Relaxed structures from a DFT study of Al on Ge's site next to Al on Ge's site in GeO2 (P3121)

They can include metastable forms and reference structures, such as a clean host or a free molecule. Learned potentials proposed many of the starting structures, and made any amorphous part.

A periodic cell (Al2Ge40O84, charge -1, net moment 1 μB), relaxed in HSE06:
126
Lattice="-2.533 4.3873 -11.3955 12.6649 -4.3873 0 -10.1319 -8.7745 0" pbc="T T T"
Ge -3.691 -6.381 -11.387
Al -3.776 2.417 -11.386
Ge 1.403 2.36 -11.392
O 0.771 -4.879 -10.853
O -4.301 -4.837 -10.861
O 3.283 -0.472 -10.853
O -9.311 -4.857 -10.849
O -6.827 -0.462 -10.842
O -1.727 -0.478 -10.828
O 8.341 -0.427 -10.842
O 3.812 -3.09 -10.051
O -3.675 1.335 -10.053
O 1.314 -7.502 -10.042
O -3.805 -7.433 -10.007
O -6.32 -3.091 -10.044
O -1.247 -3.116 -10.049
O 1.351 1.34 -9.969
Ge -10.313 -4.404 -9.505
Ge -5.289 -4.382 -9.5
Ge -0.217 -4.4 -9.501
Ge 4.843 -4.372 -9.495
Ge -2.751 0.022 -9.5
Ge 2.332 0.003 -9.473
Ge 7.37 0.024 -9.516
O 3.816 -5.667 -8.952
O -3.771 -1.291 -8.963
O -1.193 3.062 -8.972
O -6.304 -5.676 -8.942
O -1.238 -5.691 -8.947
O 1.298 -1.285 -8.928
O 6.316 -1.253 -8.945
O 0.785 -3.925 -8.157
O -1.817 -8.3 -8.11
O -9.347 -3.917 -8.138
O -4.303 -3.909 -8.143
O 5.825 -3.893 -8.14
O -1.746 0.44 -8.124
O 3.349 0.452 -8.128
Ge -6.207 -6.773 -7.592
Ge -1.165 -6.784 -7.59
Ge 3.908 -6.762 -7.6
Ge -3.683 -2.374 -7.608
Ge 1.378 -2.394 -7.587
Ge 6.429 -2.35 -7.604
Ge -1.141 1.98 -7.606
O 0.472 -7.051 -7.063
O -7.119 -2.596 -7.064
O -2.056 -2.628 -7.06
O 8.06 -2.607 -7.058
O -4.578 -7 -7.038
O 3.009 -2.639 -7.038
O 0.483 1.739 -7.033
O -4.586 -1.751 -6.25
O 10.609 -1.752 -6.271
O 2.997 -6.154 -6.246
O -7.12 -6.146 -6.246
O -2.048 -6.134 -6.234
O 0.472 -1.788 -6.231
O 5.534 -1.753 -6.231
Ge -8.746 -6.399 -5.687
Ge -3.676 -6.381 -5.683
Ge 1.36 -6.403 -5.71
Ge 6.447 -6.374 -5.703
Ge -1.161 -2.034 -5.684
Ge 3.901 -1.991 -5.685
Ge 8.981 -1.995 -5.714
O 3.3 -9.247 -5.163
O 0.71 -4.885 -5.2
O 5.834 -4.845 -5.151
O 3.276 -0.464 -5.154
O -1.746 -9.238 -5.145
O -4.294 -4.85 -5.144
O -1.759 -0.492 -5.145
O -6.327 -3.096 -4.366
O -1.281 -3.149 -4.361
O 8.897 -3.094 -4.366
O -8.834 -7.464 -4.318
O -3.772 -7.487 -4.339
O 1.286 -7.491 -4.348
O 3.824 -3.085 -4.328
Ge -2.747 -8.781 -3.793
Ge 2.311 -8.784 -3.805
Ge -5.296 -4.375 -3.798
Ge -0.226 -4.42 -3.79
Ge 4.849 -4.38 -3.788
Ge 9.899 -4.4 -3.805
Ge 2.283 -0.025 -3.775
O 1.291 -10.076 -3.252
O -6.323 -5.671 -3.264
O -1.273 -5.728 -3.283
O 3.827 -5.681 -3.258
O 8.843 -5.67 -3.276
O 6.362 -1.306 -3.259
O 1.301 -1.295 -3.202
O -6.799 -8.305 -2.464
O 3.305 -8.311 -2.455
O 0.788 -3.991 -2.49
O -1.773 -8.323 -2.424
O -4.332 -3.903 -2.437
O 5.852 -3.922 -2.441
O 10.882 -3.917 -2.45
Al 1.475 -2.501 -1.977
Ge 1.364 -11.169 -1.894
Ge -6.221 -6.771 -1.916
Ge -1.162 -6.777 -1.902
Ge 3.905 -6.776 -1.905
Ge -3.673 -2.374 -1.91
Ge 6.455 -2.386 -1.891
O -4.586 -6.989 -1.363
O 5.535 -7.02 -1.362
O -2.074 -2.576 -1.374
O 8.094 -2.621 -1.361
O 2.996 -11.424 -1.347
O 0.467 -7.029 -1.349
O 3.028 -2.704 -1.269
O -7.128 -6.154 -0.559
O 8.056 -6.129 -0.568
O 0.464 -1.76 -0.63
O -4.551 -10.534 -0.525
O 0.473 -10.52 -0.545
O -2.054 -6.153 -0.541
O 3.01 -6.18 -0.539
Ge 3.912 -10.8 -0.003
Ge -3.688 -6.381 -0.001
Ge 1.372 -6.396 0
Ge 6.44 -6.385 -0.014

A periodic cell (Al2Ge40O84, charge -2), relaxed in HSE06:
126
Lattice="-2.533 4.3873 -11.3955 12.6649 -4.3873 0 -10.1319 -8.7745 0" pbc="T T T"
Ge -3.683 -6.395 -11.38
Ge -1.173 -1.993 -11.38
O -4.288 -4.847 -10.851
O -6.844 -0.474 -10.855
O 3.29 -0.471 -10.86
O 8.37 -0.429 -10.868
O -9.29 -4.859 -10.835
O 0.79 -4.881 -10.848
O -1.756 -0.484 -10.803
O 3.816 -3.092 -10.053
O -3.786 -7.451 -10.007
O 1.315 -7.496 -10.041
O -6.306 -3.089 -10.046
O -1.242 -3.125 -10.049
O -3.782 1.345 -10.025
O 1.306 1.321 -10.022
Ge -10.334 -4.426 -9.523
Ge -5.278 -4.38 -9.498
Ge -0.208 -4.403 -9.504
Ge 4.848 -4.375 -9.498
Ge 2.31 0.015 -9.504
Ge 7.403 -0.008 -9.548
Ge -2.802 0.069 -9.509
O -1.229 -5.695 -8.95
O -3.78 -1.284 -8.955
O 1.298 -1.29 -8.955
O -6.3 -5.667 -8.939
O 3.819 -5.663 -8.944
O 6.32 -1.25 -8.947
O -1.231 3.1 -8.91
O -9.354 -3.919 -8.159
O 0.791 -3.922 -8.158
O -1.813 -8.312 -8.118
O -4.295 -3.906 -8.14
O 5.835 -3.899 -8.147
O -1.772 0.451 -8.128
O 3.315 0.47 -8.149
Ge -6.222 -6.77 -7.594
Ge -1.167 -6.796 -7.599
Ge 3.902 -6.777 -7.605
Ge -3.677 -2.365 -7.608
Ge 1.381 -2.383 -7.602
Ge 6.449 -2.355 -7.621
Ge -1.156 1.976 -7.589
O 0.466 -7.042 -7.053
O -7.127 -2.61 -7.055
O -2.055 -2.63 -7.05
O 3.014 -2.618 -7.058
O -4.598 -7.005 -7.028
O 8.069 -2.62 -7.049
O 0.473 1.73 -7.028
O -7.135 -6.135 -6.255
O 0.469 -1.762 -6.26
O 2.996 -6.164 -6.249
O -2.059 -6.143 -6.25
O -4.589 -1.761 -6.245
O 5.55 -1.756 -6.249
O 10.611 -1.778 -6.228
Ge -8.753 -6.413 -5.68
Ge -3.682 -6.382 -5.684
Ge 1.357 -6.389 -5.702
Ge 6.446 -6.385 -5.697
Ge -1.15 -2.028 -5.681
Ge 3.914 -1.979 -5.703
Ge 8.976 -2.015 -5.694
O 3.295 -9.258 -5.153
O 0.729 -4.867 -5.187
O 3.314 -0.444 -5.17
O -1.75 -9.255 -5.131
O -4.286 -4.85 -5.134
O 5.837 -4.857 -5.144
O -1.765 -0.49 -5.148
O -6.317 -3.104 -4.357
O -1.261 -3.144 -4.364
O 3.838 -3.092 -4.368
O 8.877 -3.122 -4.355
O -8.818 -7.48 -4.319
O -3.767 -7.486 -4.339
O 1.285 -7.489 -4.349
Ge -2.746 -8.779 -3.782
Ge 2.306 -8.782 -3.801
Ge -5.273 -4.369 -3.776
Ge -0.178 -4.378 -3.753
Ge 4.849 -4.37 -3.787
Ge 9.9 -4.417 -3.795
Ge 2.286 -0.068 -3.786
O -6.306 -5.667 -3.256
O -1.238 -5.705 -3.287
O 3.832 -5.676 -3.255
O 8.871 -5.698 -3.251
O 1.327 -1.361 -3.282
O 1.279 -10.065 -3.244
O 6.358 -1.292 -3.235
O -6.798 -8.313 -2.478
O 3.298 -8.297 -2.454
O 0.823 -3.966 -2.455
O 5.869 -3.917 -2.451
O 10.884 -3.909 -2.454
O -1.762 -8.303 -2.429
O -4.311 -3.904 -2.416
Ge 1.368 -11.17 -1.892
Ge -6.22 -6.787 -1.923
Ge -1.149 -6.755 -1.91
Ge 3.895 -6.762 -1.896
Ge -3.613 -2.388 -1.866
Al 1.402 -2.411 -1.859
Ge 6.447 -2.381 -1.871
O 3.011 -11.383 -1.372
O -4.584 -7.007 -1.366
O 5.523 -7.021 -1.352
O 3.094 -2.646 -1.406
O 8.095 -2.613 -1.359
O 0.469 -7.03 -1.336
O -2.029 -2.596 -1.335
O -7.118 -6.166 -0.56
O 8.059 -6.128 -0.566
O -4.543 -10.551 -0.492
O 0.478 -10.52 -0.542
O 3 -6.169 -0.53
O -2.056 -6.15 -0.549
O 0.559 -1.787 -0.522
Ge 3.9 -2.029 -0.051
Ge 3.919 -10.806 -0.007
Ge -3.687 -6.385 -0.009
Ge 6.448 -6.385 -0.017
Al -1.051 -1.951 -0.012

A periodic cell (Al2Ge40O84, charge -1, net moment 1 μB), relaxed in DD-r2SCAN (33.9% exact exchange):
126
Lattice="-2.4979 4.3265 -11.2657 12.4895 -4.3265 0 -9.9916 -8.653 0" pbc="T T T"
Ge -3.632 -6.277 -11.255
Al -3.725 2.389 -11.25
O -9.195 -4.772 -10.734
O -4.25 -4.752 -10.74
O 0.749 -4.792 -10.736
O -6.747 -0.44 -10.726
O -1.724 -0.444 -10.71
O 3.233 -0.446 -10.736
O 8.218 -0.399 -10.733
O 1.285 -7.38 -9.917
O -3.762 -7.315 -9.886
O -6.245 -3.032 -9.921
O -1.241 -3.048 -9.925
O 3.746 -3.029 -9.928
O -3.669 1.327 -9.913
O 1.316 1.335 -9.855
Ge -10.187 -4.343 -9.395
Ge -5.234 -4.321 -9.39
Ge -0.234 -4.334 -9.393
Ge 4.756 -4.311 -9.386
Ge -2.743 0.023 -9.386
Ge 2.281 0.004 -9.368
Ge 7.253 0.023 -9.409
O -1.235 -5.624 -8.853
O 3.75 -5.603 -8.854
O -3.732 -1.296 -8.866
O 6.221 -1.252 -8.853
O -1.187 3.002 -8.877
O -6.231 -5.613 -8.847
O 1.268 -1.283 -8.837
O 0.762 -3.886 -8.056
O -1.795 -8.202 -8.015
O -9.226 -3.88 -8.037
O -4.256 -3.875 -8.039
O 5.733 -3.854 -8.039
O -1.74 0.419 -8.023
O 3.287 0.43 -8.028
Ge -6.117 -6.692 -7.504
Ge -1.143 -6.701 -7.505
Ge 3.86 -6.682 -7.51
Ge -3.626 -2.36 -7.517
Ge 1.365 -2.372 -7.502
Ge 6.348 -2.33 -7.518
Ge -1.121 1.938 -7.517
O -4.5 -6.905 -6.963
O 0.482 -6.947 -6.988
O -7.004 -2.56 -6.987
O -2.009 -2.597 -6.983
O 2.985 -2.6 -6.966
O 7.964 -2.573 -6.98
O 0.492 1.714 -6.958
O 0.488 -10.378 -6.19
O -7.006 -6.059 -6.166
O 2.973 -6.066 -6.165
O -2.005 -6.049 -6.158
O 0.482 -1.758 -6.155
O -4.505 -1.727 -6.169
O 5.474 -1.721 -6.156
Ge -8.62 -6.297 -5.619
Ge -3.621 -6.278 -5.617
Ge 1.347 -6.296 -5.641
Ge 6.365 -6.27 -5.635
Ge -1.137 -1.99 -5.618
Ge 8.863 -1.952 -5.646
Ge 3.854 -1.946 -5.622
O -1.733 -9.091 -5.091
O 3.244 -9.101 -5.108
O -4.247 -4.765 -5.092
O 0.694 -4.794 -5.141
O 5.745 -4.759 -5.097
O -1.747 -0.467 -5.094
O 3.219 -0.438 -5.1
O -3.733 -7.366 -4.281
O 1.255 -7.37 -4.29
O -8.726 -7.345 -4.259
O -1.274 -3.085 -4.3
O -6.252 -3.035 -4.305
O 3.761 -3.024 -4.274
O 8.761 -3.034 -4.306
Ge 2.261 -8.66 -3.76
Ge -5.241 -4.315 -3.753
Ge 9.745 -4.338 -3.76
Ge -2.728 -8.657 -3.748
Ge -0.243 -4.356 -3.742
Ge 4.765 -4.315 -3.743
Ge 2.228 -0.028 -3.731
O -1.27 -5.663 -3.252
O 1.26 -9.95 -3.22
O -6.248 -5.609 -3.233
O 3.761 -5.613 -3.226
O 8.711 -5.61 -3.243
O 1.258 -1.296 -3.178
O 6.262 -1.302 -3.226
O -6.722 -8.208 -2.426
O -1.759 -8.223 -2.388
O 3.246 -8.208 -2.417
O 0.763 -3.961 -2.441
O -4.281 -3.868 -2.401
O 5.764 -3.883 -2.404
O 10.722 -3.877 -2.414
Al 1.466 -2.484 -1.959
Ge 1.352 -11.026 -1.87
Ge -6.13 -6.693 -1.893
Ge -1.141 -6.695 -1.879
Ge 3.855 -6.691 -1.88
Ge -3.612 -2.359 -1.888
Ge 6.374 -2.365 -1.867
O -4.508 -6.897 -1.353
O 5.473 -6.92 -1.351
O -2.019 -2.551 -1.371
O 2.972 -11.266 -1.335
O 0.476 -6.929 -1.337
O 3.019 -2.664 -1.277
O 8.001 -2.585 -1.35
O 7.966 -6.049 -0.552
O 0.489 -1.733 -0.59
O -4.465 -10.384 -0.508
O 0.485 -10.369 -0.529
O -7.012 -6.066 -0.544
O -2.012 -6.064 -0.527
O 2.982 -6.083 -0.525
Ge 3.864 -10.634 0
Ge -3.634 -6.279 0
Ge 1.356 -6.283 0.001
Ge 6.359 -6.281 -0.013
Ge 3.891 -1.982 0

A periodic cell (Al2Ge40O84, charge -2), relaxed in DD-r2SCAN (33.9% exact exchange):
126
Lattice="-2.4979 4.3265 -11.2657 12.4895 -4.3265 0 -9.9916 -8.653 0" pbc="T T T"
Ge -1.153 -1.949 -11.251
Ge -3.626 -6.291 -11.248
O 8.246 -0.395 -10.765
O -9.173 -4.772 -10.721
O -4.24 -4.763 -10.732
O 0.769 -4.794 -10.731
O -6.761 -0.45 -10.739
O -1.749 -0.459 -10.687
O 3.239 -0.446 -10.745
O 1.285 -7.375 -9.918
O -3.744 -7.333 -9.884
O -1.238 -3.064 -9.928
O -6.232 -3.028 -9.924
O 3.751 -3.032 -9.932
O 1.27 1.316 -9.909
O -3.748 1.352 -9.898
Ge -10.21 -4.365 -9.416
Ge -5.225 -4.317 -9.388
Ge -0.224 -4.341 -9.396
Ge 4.761 -4.313 -9.389
Ge 2.259 0.016 -9.401
Ge 7.286 -0.008 -9.444
Ge -2.784 0.073 -9.4
O -1.225 -5.632 -8.857
O -3.744 -1.275 -8.86
O 1.268 -1.288 -8.866
O 6.225 -1.251 -8.86
O -6.227 -5.601 -8.841
O 3.754 -5.599 -8.848
O -1.226 3.043 -8.809
O -9.233 -3.882 -8.06
O 0.766 -3.882 -8.057
O 3.253 0.449 -8.052
O -1.79 -8.217 -8.025
O -4.246 -3.864 -8.04
O 5.743 -3.859 -8.046
O -1.763 0.43 -8.028
Ge -6.132 -6.69 -7.507
Ge -1.144 -6.717 -7.515
Ge 3.854 -6.697 -7.517
Ge 1.367 -2.361 -7.519
Ge -3.62 -2.341 -7.522
Ge 6.367 -2.334 -7.536
Ge -1.136 1.935 -7.498
O -4.519 -6.908 -6.954
O 0.477 -6.939 -6.977
O -7.012 -2.575 -6.979
O -2.009 -2.59 -6.978
O 2.989 -2.579 -6.989
O 7.973 -2.585 -6.972
O 0.483 1.703 -6.952
O -7.02 -6.053 -6.172
O -2.015 -6.062 -6.174
O 2.971 -6.077 -6.169
O -4.508 -1.733 -6.166
O 0.48 -1.731 -6.185
O 5.488 -1.721 -6.177
O 10.481 -1.755 -6.144
Ge -8.627 -6.312 -5.612
Ge -3.626 -6.28 -5.619
Ge 1.345 -6.283 -5.634
Ge 6.363 -6.281 -5.63
Ge -1.126 -1.982 -5.618
Ge 8.856 -1.974 -5.625
Ge 3.866 -1.935 -5.642
O -1.738 -9.109 -5.078
O 3.238 -9.115 -5.099
O -4.236 -4.765 -5.081
O 0.715 -4.777 -5.127
O 5.746 -4.772 -5.091
O -1.753 -0.464 -5.096
O 3.25 -0.423 -5.116
O -8.714 -7.364 -4.259
O -3.729 -7.366 -4.281
O 1.254 -7.368 -4.291
O -1.254 -3.08 -4.308
O 8.737 -3.064 -4.294
O -6.238 -3.042 -4.296
O 3.776 -3.03 -4.315
Ge 2.255 -8.659 -3.755
Ge 9.745 -4.355 -3.75
Ge -2.728 -8.656 -3.737
Ge -5.214 -4.306 -3.73
Ge -0.195 -4.314 -3.706
Ge 4.764 -4.306 -3.743
Ge 2.23 -0.07 -3.741
O -1.235 -5.639 -3.258
O 1.281 -1.361 -3.255
O 1.247 -9.939 -3.211
O -6.227 -5.603 -3.225
O 3.766 -5.61 -3.224
O 8.74 -5.638 -3.218
O 6.257 -1.289 -3.203
O -6.721 -8.215 -2.44
O -1.748 -8.202 -2.394
O 3.241 -8.197 -2.418
O -4.254 -3.868 -2.379
O 0.794 -3.935 -2.405
O 5.78 -3.881 -2.415
O 10.722 -3.869 -2.419
Ge 1.354 -11.028 -1.867
Ge -6.129 -6.708 -1.9
Ge -1.127 -6.672 -1.889
Ge 3.847 -6.679 -1.873
Ge -3.549 -2.37 -1.842
Al 1.389 -2.393 -1.836
Ge 6.362 -2.362 -1.847
O 2.985 -11.225 -1.362
O -4.506 -6.914 -1.357
O 3.076 -2.612 -1.409
O 0.479 -6.933 -1.329
O 5.464 -6.921 -1.345
O -1.969 -2.565 -1.335
O 7.998 -2.578 -1.346
O -4.466 -10.402 -0.478
O 0.487 -10.368 -0.527
O -7.002 -6.078 -0.547
O -2.013 -6.061 -0.537
O 2.975 -6.079 -0.516
O 7.971 -6.048 -0.549
O 0.589 -1.749 -0.49
Ge 3.848 -1.984 -0.054
Ge 3.871 -10.641 -0.006
Ge -3.632 -6.282 -0.01
Ge 6.367 -6.282 -0.017
Al -1.023 -1.904 -0.012

A periodic cell (Al2Ge40O84, charge -1, net moment 1 μB), relaxed in r2SCAN:
126
Lattice="-2.4937 4.3191 -11.3492 12.4683 -4.3191 0 -9.9746 -8.6383 0" pbc="T T T"
Ge -3.622 -6.26 -11.337
O -9.176 -4.724 -10.838
O -4.242 -4.704 -10.842
O 0.749 -4.739 -10.839
O -6.73 -0.393 -10.829
O -1.714 -0.405 -10.823
O 3.221 -0.407 -10.84
O 8.202 -0.358 -10.842
O 1.249 -7.345 -9.966
O -6.268 -3.003 -9.97
O -1.278 -3.025 -9.972
O 3.702 -3.005 -9.976
O -3.671 1.363 -9.983
O -3.792 -7.285 -9.935
O 1.278 1.353 -9.901
Ge -10.178 -4.333 -9.467
Ge -5.234 -4.311 -9.458
Ge -0.245 -4.328 -9.461
Ge 4.74 -4.302 -9.454
Ge -2.742 0.031 -9.466
Ge 7.234 0.021 -9.486
Ge 2.264 0.003 -9.435
O -3.762 -1.299 -8.96
O -1.221 2.983 -8.966
O -6.262 -5.614 -8.93
O -1.27 -5.638 -8.944
O 3.71 -5.615 -8.945
O 1.224 -1.299 -8.921
O 6.175 -1.271 -8.945
O -1.791 -8.233 -8.055
O -9.207 -3.914 -8.073
O -4.243 -3.901 -8.077
O 0.76 -3.922 -8.089
O 5.723 -3.887 -8.071
O -1.733 0.382 -8.067
O 3.282 0.39 -8.065
Ge -6.104 -6.688 -7.559
Ge -1.136 -6.704 -7.563
Ge 3.861 -6.68 -7.567
Ge -3.612 -2.353 -7.579
Ge 1.365 -2.379 -7.553
Ge 6.34 -2.331 -7.573
Ge -1.112 1.929 -7.574
O 0.517 -6.96 -7.065
O -6.954 -2.578 -7.064
O -1.968 -2.605 -7.063
O 7.984 -2.591 -7.056
O -4.458 -6.913 -7.042
O 3.014 -2.618 -7.04
O 0.527 1.686 -7.031
O 0.522 -10.341 -6.211
O -6.959 -6.034 -6.18
O -1.967 -6.023 -6.181
O 3.004 -6.035 -6.188
O -4.459 -1.696 -6.194
O 0.519 -1.738 -6.166
O 5.496 -1.692 -6.177
Ge -8.602 -6.282 -5.657
Ge -3.611 -6.261 -5.66
Ge 1.35 -6.277 -5.686
Ge 6.362 -6.25 -5.678
Ge -1.132 -1.978 -5.658
Ge 3.85 -1.939 -5.66
Ge 8.852 -1.941 -5.688
O -1.73 -9.035 -5.154
O 3.238 -9.048 -5.169
O -4.235 -4.717 -5.154
O 0.69 -4.747 -5.209
O 5.735 -4.71 -5.16
O -1.739 -0.423 -5.155
O 3.199 -0.409 -5.15
O -8.754 -7.317 -4.262
O -3.771 -7.34 -4.293
O 1.217 -7.336 -4.298
O -1.309 -3.063 -4.309
O -6.273 -3.009 -4.314
O 3.717 -3.005 -4.277
O 8.707 -3.01 -4.313
Ge -2.736 -8.644 -3.777
Ge 2.244 -8.646 -3.788
Ge -0.249 -4.351 -3.771
Ge -5.238 -4.307 -3.78
Ge 4.748 -4.313 -3.769
Ge 9.719 -4.33 -3.787
Ge 2.209 -0.026 -3.746
O 1.216 -9.953 -3.27
O -1.304 -5.673 -3.3
O -6.272 -5.618 -3.28
O 3.72 -5.63 -3.274
O 8.665 -5.62 -3.289
O 6.214 -1.323 -3.275
O 1.218 -1.313 -3.195
O -6.708 -8.232 -2.413
O -1.76 -8.249 -2.383
O 3.241 -8.242 -2.411
O 0.774 -3.996 -2.45
O -4.271 -3.902 -2.392
O 5.758 -3.922 -2.399
O 10.705 -3.911 -2.406
Ge 1.352 -11.014 -1.882
Ge -6.113 -6.685 -1.904
Ge -1.134 -6.693 -1.895
Ge 3.853 -6.694 -1.894
Al 1.449 -2.496 -1.938
Ge -3.599 -2.362 -1.899
Ge 6.368 -2.372 -1.881
O 3.002 -11.262 -1.372
O 0.509 -6.95 -1.371
O -4.463 -6.903 -1.387
O 5.499 -6.936 -1.385
O -1.984 -2.567 -1.394
O 8.022 -2.602 -1.383
O 3.041 -2.689 -1.302
O 0.512 -1.714 -0.604
O -4.426 -10.346 -0.49
O 0.516 -10.324 -0.511
O 3.013 -6.06 -0.503
O -6.964 -6.029 -0.522
O -1.97 -6.029 -0.508
O 7.983 -6.013 -0.533
Ge 3.863 -10.604 0
Ge -3.619 -6.255 0.001
Ge 1.357 -6.271 -0.001
Ge 6.35 -6.263 -0.013
Ge 3.888 -1.974 0.001
Al -1.185 -1.903 -0.008

A periodic cell (Al2Ge40O84, charge -2), relaxed in r2SCAN:
126
Lattice="-2.4937 4.3191 -11.3492 12.4683 -4.3191 0 -9.9746 -8.6383 0" pbc="T T T"
Ge -3.616 -6.272 -11.331
Ge -1.146 -1.94 -11.333
O 3.229 -0.406 -10.85
O 8.235 -0.362 -10.858
O -9.148 -4.721 -10.822
O -4.23 -4.713 -10.834
O 0.768 -4.745 -10.835
O -6.747 -0.406 -10.843
O -1.739 -0.416 -10.793
O 1.246 -7.345 -9.968
O -6.257 -3.002 -9.973
O -1.273 -3.04 -9.972
O 3.707 -3.009 -9.981
O 1.233 1.336 -9.956
O -3.768 1.367 -9.96
O -3.774 -7.303 -9.936
Ge -10.203 -4.36 -9.489
Ge -5.226 -4.309 -9.457
Ge -0.234 -4.335 -9.464
Ge 4.744 -4.306 -9.458
Ge 2.243 0.016 -9.47
Ge 7.263 -0.008 -9.514
Ge -2.788 0.073 -9.47
O -3.769 -1.297 -8.952
O 1.226 -1.305 -8.953
O -6.256 -5.609 -8.931
O -1.259 -5.644 -8.946
O 3.711 -5.612 -8.94
O 6.176 -1.268 -8.946
O -1.267 3.017 -8.904
O -1.792 -8.244 -8.057
O -9.222 -3.919 -8.093
O -4.238 -3.9 -8.074
O 0.768 -3.919 -8.09
O 5.736 -3.895 -8.081
O -1.758 0.389 -8.066
O 3.249 0.407 -8.088
Ge -6.116 -6.686 -7.564
Ge -1.139 -6.716 -7.568
Ge 3.851 -6.696 -7.574
Ge 1.371 -2.367 -7.573
Ge -3.607 -2.347 -7.578
Ge 6.362 -2.339 -7.591
Ge -1.128 1.923 -7.555
O 0.511 -6.948 -7.051
O -6.965 -2.595 -7.058
O -1.968 -2.609 -7.052
O 3.021 -2.597 -7.065
O -4.475 -6.917 -7.034
O 7.996 -2.604 -7.048
O 0.52 1.682 -7.032
O 0.524 -10.368 -6.167
O -6.971 -6.02 -6.193
O -1.977 -6.029 -6.193
O 3.002 -6.044 -6.191
O -4.465 -1.708 -6.189
O 0.518 -1.708 -6.203
O 5.516 -1.701 -6.195
Ge -8.606 -6.291 -5.655
Ge -3.617 -6.259 -5.661
Ge 1.347 -6.261 -5.676
Ge 6.357 -6.262 -5.676
Ge -1.118 -1.972 -5.657
Ge 8.847 -1.961 -5.666
Ge 3.865 -1.925 -5.682
O 3.234 -9.057 -5.163
O 0.714 -4.727 -5.187
O 5.733 -4.723 -5.16
O -1.745 -0.422 -5.158
O 3.245 -0.383 -5.175
O -1.733 -9.05 -5.141
O -4.229 -4.714 -5.145
O -8.736 -7.331 -4.269
O -3.764 -7.335 -4.291
O 1.216 -7.333 -4.297
O -1.29 -3.056 -4.312
O -6.264 -3.014 -4.304
O 3.73 -3.007 -4.32
O 8.689 -3.037 -4.3
Ge -2.735 -8.641 -3.767
Ge 2.241 -8.644 -3.785
Ge -5.215 -4.296 -3.757
Ge 4.747 -4.301 -3.773
Ge 9.72 -4.348 -3.778
Ge 2.214 -0.07 -3.769
Ge -0.202 -4.305 -3.729
O 1.209 -9.944 -3.262
O -6.255 -5.609 -3.274
O -1.268 -5.647 -3.302
O 3.723 -5.621 -3.273
O 8.692 -5.648 -3.264
O 1.25 -1.376 -3.291
O 6.21 -1.309 -3.255
O -6.708 -8.24 -2.434
O -1.747 -8.228 -2.388
O 3.237 -8.227 -2.411
O 0.795 -3.958 -2.402
O -4.246 -3.902 -2.372
O 5.779 -3.92 -2.416
O 10.708 -3.906 -2.41
Ge 1.357 -11.017 -1.882
Ge -6.115 -6.702 -1.915
Ge -1.12 -6.67 -1.903
Ge 3.844 -6.679 -1.888
Ge -3.536 -2.374 -1.855
Ge 6.356 -2.368 -1.864
Al 1.391 -2.394 -1.846
O 3.015 -11.226 -1.398
O -4.463 -6.921 -1.391
O 0.512 -6.949 -1.36
O 5.489 -6.935 -1.38
O -1.935 -2.575 -1.357
O 3.095 -2.628 -1.434
O 8.02 -2.592 -1.382
O -4.427 -10.365 -0.463
O 0.52 -10.325 -0.51
O 3.004 -6.051 -0.495
O -6.955 -6.044 -0.526
O -1.973 -6.029 -0.515
O 7.99 -6.012 -0.529
O 0.611 -1.728 -0.484
Ge 3.846 -1.975 -0.056
Ge 3.869 -10.614 -0.006
Ge -3.62 -6.261 -0.01
Ge 6.36 -6.265 -0.018
Al -1.014 -1.891 -0.009
